Hf4 Si1 Zn1 (I422, tetragonal) by GGA-PBE => density of states within about 0.2 eV of the Fermi level 1.028 states/eV per atom
Ga1 In1 P2(11-20) surface (P3m1, trigonal), d_slab = 8.0 Å by PBEsol+D3(BJ) (remark: doubtful: it includes the strain energy of another functional's geometry) => surface energy 0.93 J/m2